Simulation summary

We ran r²SCAN on Si3C4 [C2/m] and found that its conduction-band effective mass is 0.40 m₀. When tetragonal TiPt4Al3 [P4/mmm, No. 123] is calculated with PET-OMat-S (machine-learned potential), the isotropic shear modulus μ (Hill approximation) is 40.38 GPa, the E_VRH is 112.8 GPa, the elastic constant C11 is 208.2 GPa, the elastic constant C12 is 201.8 GPa, the elastic constant C13 is 115.7 GPa and the elastic constant C33 is 358.6 GPa.